At the HSE06 hybrid DFT level, AgZnGaTe3(010) (Cm) (8.7 Å film) shows an electron affinity of 3.45 eV.

At the r2SCAN meta-GGA level, neutral Li_i in Cs2ZrBr5I (I4mm) (36-atom cell) shows a theoretical widest gap in the density of states around E_F of 2.547 eV and a theoretical HOMO-LUMO gap of 0.000 eV.

At the r2SCAN meta-GGA level, a neutral Pt vacancy in Zr6PtIn (Pm-3) (32-atom cell, from the pure elements) shows an energy of formation of 5.08 eV.

According to r2SCAN meta-GGA, Sc5In2Al(100) (I4/mmm) (8.9 Å film) has a workfunction of 3.52 eV.

According to r2SCAN meta-GGA, neutral Sn_Se in AgCu2SnSe4 (I-42m) (32-atom cell) has an average outward movement of the atoms coordinating the defect site of 0.224 Å and a largest displacement magnitude among host-lattice atoms of 0.406 Å.

According to r2SCAN meta-GGA, AuCu3Sn4(10-10) (P-3m1) (10.8 Å film) (remark: doubtful) has a density of states within about 0.2 eV of the Fermi energy of 0.449 states/eV per atom.

At the TASK level, LaMnSbO6(11-20) (P312) (10.2 Å film) shows a magnetic moment per atom of 0.33 Bohr magnetons per atom.

According to HSE06 hybrid DFT, Gd2CoAl4Ge2(100) (I4/mmm) (4.1 Å film) (remark: doubtful: it includes the strain energy of another functional's geometry) has an E_surf of 1.36 J/m2.

At the DFT (PBEsol) level, Sr3Zn2Sn2 (Immm) shows a density of states within about 0.2 eV of the Fermi energy of 0.475 states/eV per atom, a Hill shear modulus of 24.08 GPa, a Hill Young's modulus E_H of 59.71 GPa, an isotropic Poisson ratio (VRH) of 0.240, a longitudinal sound velocity v_l (polycrystalline) of 3.752 km/s and a v_t (polycrystal) of 2.195 km/s.

According to r2SCAN+SOC, neutral Va_Zn (site 1 of 2) in Sr2AuZn3 (Fmmm) (36-atom cell) has a density of states within about 0.4 eV of the Fermi energy of 0.579 states/eV per atom.

According to r2SCAN+rVV10, Zn substituting for Al in Ga5AlAs5Sb (Pm) (1 in 4) has a ΔE_sub of 0.87 eV.

According to HISS, Fe2CoNi(11-20) (R3m) (4.9 Å film) has a theoretical bandgap of 0.00 eV.

According to r2SCAN+D4+SOC, the (100) surface of Al2BP2As (I-4m2) (7.3 Å film) has a theoretical smallest direct gap of 1.037 eV.

At the DFT (PBEsol) level, Zr_Ta (site 3 of 3) in Ta3TiVC5 (R3m) (1 in 12) (remark: doubtful: the cells may differ in a second way, such as a distortion that only some of them made, so their differences needn't come from the stated change) shows a density of states within about 0.4 eV of the Fermi energy of 0.327 states/eV per atom.

At the HSE06 hybrid DFT level, La2TaN3O (Immm) shows an a of 3.974 Å, a b-axis lattice constant of 4.051 Å, a length of lattice vector c of 12.80 Å, a D_calc of 8.326 g/cm³, a mean nearest-neighbour (NN) spacing of 2.140 Å and a minimum interatomic distance of 1.987 Å.

According to DFT-LDA, Ti substituting for Cd in chalcopyrite CdGeP2 (I-42d) (1 in 8) has a total spin magnetic moment of the cell of 2 μB and a largest on-site spin moment of 1.460 μB.